Calculated properties

At the HSE06 level, a substitutional N impurity at the O site neighboring a substitutional Sr impurity at the Hf site in HfO2 [Pca2_1] (charge state 0, total spin 1/2, O site with CN = 3 (avg. O–Hf 2.10 Å), point group ≈ C1) (remark: the electron may be partly the host's own) shows a total spin population on the Hf atoms of 0.00 electrons, a total spin population on the N atoms of 0.75 electrons, a total spin population on the O atoms of 0.24 electrons and a total spin population on the Sr atoms of 0.00 electrons.
At the HSE06 level, a substitutional Ti impurity at the Hf site in hafnon (HfO4Si) (q = -2, S = 1, approx. Cs point group) shows a total spin population on the Hf atoms of 0.02 electrons, a total spin population on the O atoms of 0.21 electrons, a total spin population on the Si atoms of 0.02 electrons and a total spin population on the Ti atoms of 1.74 electrons.
According to PBEsol on HSE06 geometries, a substitutional Hf impurity at the Zr site neighboring a substitutional Si impurity at the Zr site in baddeleyite (O2Zr) (-1 charge state, S = 1/2, symmetry close to C1) has a total spin population on the Hf atoms of 0.01 electrons, a total spin population on the O atoms of 0.36 electrons, a total spin population on the Si atoms of 0.56 electrons and a total spin population on the Zr atoms of 0.07 electrons.
At the DD-PBE0 on HSE06 geometries level, a substitutional Rh impurity at the Hf site in HfO4Zr [Pc] (polar o-phase, (001) planes stacked Hf/Zr/Hf/Zr, q = 0, spin state S = 1/2, local symmetry ~C1) shows a total spin population on the Hf atoms of 0.00 electrons, a total spin population on the O atoms of 0.29 electrons, a total spin population on the Rh atoms of 0.70 electrons and a total spin population on the Zr atoms of 0.01 electrons.